## simple cubic Sb
DFT (PBE) results
remark: doubtful
electronic density of states near the Fermi level (within about 0.2 eV): 0.503 states/eV per atom

## LiCaHfNbO6 (space group F-43m)
hybrid DFT (HSE06) results
theoretical band gap Eg: 3.96 eV